DFT results

r²SCAN gives ZnPd₆Sr₂B (R-3m) a shear modulus of 37.4 GPa, a Young's modulus of 99.4 GPa, a Poisson ratio of 0.33, a density of 7.98 g/cm³, a hydrostatic bulk modulus of 98.0 GPa and a universal anisotropy index of 0.56.
r²SCAN+rVV10 predicts that TaFrSiS₅ (P-1) has a mean electron mass of 0.56 electron masses.
r²SCAN predicts that La5Si3N (I4/mcm) (remark: metallic, and in good metals electrons carry most of the heat) has a bulk over shear modulus of 1.87, a longitudinal sound speed of 4.11 km/s, a transverse sound speed of 2.30 km/s, a mean sound speed of 2.56 km/s, a Debye temperature of 255 K and a minimum lattice thermal conductivity of 0.55 W/(m K).
r²SCAN gives SnAuPd₄ (C2/m) a field gradient Vzz (Sn) of 8.86 ×10²¹ V/m² and a field gradient's asymmetry (Sn) of 0.20.
r²SCAN gives Au₃AgSc (Cm) a states at the Fermi level per eV per atom of its element (Sc 3d) of 0.67, a states at the Fermi level per eV per atom of its element (Ag 4d) of 0.031 and a states at the Fermi level per eV per atom of its element (Au 5d) of 0.046.
r²SCAN+U gives GaInCuO₄ (R3m) a site moments (Cu) of 0.73 μB.
r²SCAN+rVV10 predicts that C₇H₅MgNO₅ (P2₁/c) has an electrons per atom (filled shells, N 2p) of 3.6, a band centre from the valence band top (filled shells, N 2p) of -3.64 eV, an electrons per atom (filled shells, H 1s) of 0.6, a band centre from the valence band top (filled shells, H 1s) of -5.83 eV, an electrons per atom (filled shells, C 2p) of 2.5 and a band centre from the valence band top (filled shells, C 2p) of -4.86 eV.
r²SCAN shifted to the HSE06 gap gives PbK₆F₈ (R-3) an onset of direct absorption at 1 per μm of 6.47 eV, a calculated onset above band gap of 0.02 eV, an onset of direct absorption at 10 per μm of 6.52 eV, a direct absorption at 589 nm of 0.00 per μm and an efficiency of an ideal solar cell 0.5 μm thick by direct absorption of 0.0 %.
r²SCAN gives MnCr₄Nb₅ (P4/mmm) a unscreened plasma energy of free electrons of 5.95 eV, a least unscreened plasma energy over polarisations of 5.16 eV, a lowest plasmon of 11.14 eV, a sunlight absorbed by an opaque piece of 39 %, a daylight through a 10 nm film of 12 % and a width of hyperbolic range of 0.00 eV.
r²SCAN predicts that MoMgO₄ (P2/c) has a field gradient Vzz (Mg) of 0.36 ×10²¹ V/m², a field gradient's asymmetry (Mg) of 0.86, a quadrupole coupling size (Mg) of 1.75 MHz, a highest NQR line (Mg) of 0.473 MHz, a field gradient Vzz (Mo) of 12.0 ×10²¹ V/m² and a field gradient's asymmetry (Mo) of 0.13.
r²SCAN+rVV10 predicts that C₈H₆ClN₃O (P-1) has an energy of formation of -0.1 eV per atom.
r²SCAN+rVV10 predicts that ZnSb₄N₆H₁₈S₇ (P-1) has a hole density of states mass of 6.9 m_e, an effective density of valence states at 300 K of 4.5e+20 per cm³ and a distance to the next valence band of 0.01 eV.
r²SCAN predicts that Ra2CmRuO6 (Fm-3m) has a nearest neighbours (Ru–O) of 1.97 Å, a nearest neighbours (Cm–O) of 2.30 Å and a nearest neighbours (Ra–O) of 3.02 Å.
HSE predicts that K₅AsS₄Br₂ (Amm2) has a calculated band gap of 3.4 eV.
HSE gives IrBaP (Cmce) a calculated band gap with spin-orbit coupling of 0.00 eV.
r²SCAN gives In₂Zn₂Mg₂Sr (R-3m) an interband ε2 (3 eV) of 13 and an interband ε2 (5 eV) of 3.1.
r²SCAN predicts that AlWGe (I4mm) has a resistivity times mean free path along worst axis of 27.3 ×10⁻¹⁶ Ω m².
r²SCAN gives Cu12Zn3Si (P4/mmm) a mean Bader basin volume (Cu) of 11.8 Å³, a mean Bader basin volume (Zn) of 11.7 Å³ and a mean Bader basin volume (Si) of 13.2 Å³.
r²SCAN predicts that Heusler Ni2ZrIn (Fm-3m) has a states at the Fermi level per eV per atom of its element (Ni 3d) of 0.84, a states at the Fermi level per eV per atom of its element (Zr 4d) of 0.91, a states at the Fermi level per eV per atom of its element (In 5s) of 0.023 and a states at the Fermi level per eV per atom of its element (In 5p) of 0.40.
r²SCAN predicts that Al₈Fe₄Lu (I4/mmm) has an interband ε2 (3 eV) of 15 and an interband ε2 (5 eV) of 12.
r²SCAN predicts that Ni5Ge (Cmmm) has a mean Bader basin volume (Ni) of 10.6 Å³ and a mean Bader basin volume (Ge) of 12.3 Å³.
r²SCAN predicts that NpNi₂K₂S₄ (C2/m) has a nearest neighbours (Ni–S) of 2.31 Å, a nearest neighbours (Np–S) of 2.70 Å and a nearest neighbours (K–S) of 3.20 Å.
r²SCAN gives K4ZnU3N8 (R-3m) a distance to the next valence band of 0.30 eV.
r²SCAN+rVV10 predicts that Li₂TeCl₆ (P-31m) has an electron mass (in the ab plane) of 1.4 m_e and an electron mass (along c) of 2.5 m_e.